Computed values

## CaPtCu2 (R3m), on the lattice of CaNiCu2
r2SCAN+rVV10 results
density of states within about 0.2 eV of the Fermi level: 0.373 states/eV per atom
mean Fermi velocity: 6.177 10⁵ m/s

## Ta3W2Ru (P4/mmm, no. 123)
WC results
density of states within about 0.2 eV of the Fermi level: 0.558 states/eV per atom

## B2 CoAl (Pm-3m), +3% biaxial strain in the (111) plane, other dimensions held
AM05 results
density of states within about 0.2 eV of the Fermi level: 0.566 states/eV per atom
mean Fermi velocity: 2.870 10⁵ m/s
energy relative to the unstrained cell: 28.47 meV/atom
mean in-plane stress, positive in tension: 12.65 GPa

## CaLaTeSe (R3m, no. 160)
PBEsol results
density of states within about 0.2 eV of the Fermi level: 0.451 states/eV per atom
mean Fermi velocity: 5.025 10⁵ m/s
shear modulus (Hill average): 29.99 GPa
Young's modulus (Hill average): 76.27 GPa
elastic constant C11: 93.48 GPa
elastic constant C12: 28.44 GPa

## Ti6Sn2O (P-3m1, no. 164)
LDA results
density of states within about 0.2 eV of the Fermi level: 1.018 states/eV per atom

## Si3Al5 (Cmmm, no. 65), lattice parameters set to Ga3Al5 values
HISS+SOC results
remark: doubtful: it relaxed to a cell whose proportions differ from the given one's by over 8%
density of states within about 0.2 eV of the Fermi level: 0.365 states/eV per atom

## NiSnSb (F-43m)
SCAN results
density of states within about 0.2 eV of the Fermi level: 0.566 states/eV per atom
mean Fermi velocity: 7.190 10⁵ m/s

## Ta2WRh (Fm-3m, no. 225)
LDA results
density of states within about 0.2 eV of the Fermi level: 0.889 states/eV per atom
mean Fermi velocity: 3.708 10⁵ m/s
shear modulus (Hill average): 104.0 GPa
Young's modulus (Hill average): 277.2 GPa
elastic constant C11: 402.3 GPa
elastic constant C12: 213.6 GPa

## Ga3In2N4Sb (Cm, no. 8)
PBEsol results
density of states within about 0.2 eV of the Fermi level: 0.120 states/eV per atom

## Pt2Te2SeS (Pm)
LDA results
remark: doubtful: it relaxed to a cell whose proportions differ from the given one's by over 8%
density of states within about 0.2 eV of the Fermi level: 0.345 states/eV per atom

## Bi2AsS (R-3m, no. 166)
WC results
density of states within about 0.2 eV of the Fermi level: 0.456 states/eV per atom
mean Fermi velocity: 8.939 10⁵ m/s

## Ti4C2SSe (P-6m2, no. 187)
vdW-DF2 results
density of states within about 0.2 eV of the Fermi level: 0.355 states/eV per atom

## NaO3 (P21, no. 4), pressurized to 20 GPa
HSE06 results
remark: doubtful: the cell's symmetry or starting geometry may have kept it from a lower structure
density of states within about 0.2 eV of the Fermi level: 0.258 states/eV per atom

## Ba2Au3Ga (Pmm2, no. 25)
r2SCAN+rVV10 results
density of states within about 0.2 eV of the Fermi level: 0.548 states/eV per atom

## Zr4IrGa (I422, no. 97)
r²SCAN results
density of states within about 0.2 eV of the Fermi level: 0.822 states/eV per atom
Drude plasma energy (mean over directions): 3.006 eV
Drude plasma energy (in the basal plane): 1.819 eV
Drude plasma energy (along c): 4.526 eV
resistivity times mean free path, ρλ (mean over directions): 18.47 10⁻¹⁶ Ω m²
resistivity times mean free path, ρλ (in the basal plane): 43.80 10⁻¹⁶ Ω m²

## GaAl3N3Sb (Cm)
TM results
remark: doubtful
density of states within about 0.2 eV of the Fermi level: 0.351 states/eV per atom